At the PBEsol ΔSCF on r2SCAN+rVV10 geometries level, an O atom (in Cl2MoO2; bonded to Mo, and to 2 Si of the surface) of reacted MoO2Cl2 (split into Cl2MoO (on O) and O (on Si)) on Si(111), with one OH on each top Si atom (coverage 0.87 per nm²) (remark: its lab check passed, but had no case like this; an idealized termination; other products may be lower) shows a BE(O 1s) relative to E_vac of the surface prior to adsorption (single-line experimental calibration) of 536.11 eV.